DFT results

Compound & System & Theory & Remark & Result \\
\hline
clean Cu(111) surface & reaction HfCl4 → HfCl3* + Cl* at a full inhibitor layer of FC6H4NH2 (bound by FC6H4NH2 → C6H5NF* + ½ H2; 5.4 per nm²), less one molecule per cell,, slab cell with a surface area of 1.48 nm² & r2SCAN+rVV10 & the inhibitors move aside, over an unknown barrier & length of the reacting Hf–Cl bond in the transition-state structure 3.40 Å; length of the reacting Cl–Cu bond in the transition-state structure 3.94 Å \\
pristine Si–Co–Si trilayer-terminated CoSi$_{2}$(111) & reaction HfCl4 → HfCl3* + Cl* at a full inhibitor layer of (dimethylamino)trimethylsilane (bound by SiMe3(NMe2) → SiC5H14N* + H*; 2.7 per nm²), less one molecule per cell,, slab cell with a surface area of 1.10 nm² & r2SCAN+rVV10 & - & length of the reacting Hf–Cl bond in the transition-state structure 2.88 Å; length of the reacting Hf–Si bond in the transition-state structure 3.00 Å; length of the reacting Cl–Si bond in the transition-state structure 2.72 Å \\